At the harmonic transition-state theory on optB88-vdW//rev-vdW-DF2 level, the reaction N2H4* → 2 NH2* on Mo(110) precovered with 2.3 acac per nm² (1.75 nm² cell, acac: acetylacetonate) (remark: the same calculation in rev-vdW-DF2 missed its lab check on clean surfaces' barriers; the layer has a lower arrangement that the search missed; any barrier to entering the layer is left out) shows a common logarithm of the reaction probability per surface collision from the gas phase at 300 °C, layer blocking not included of 0.0.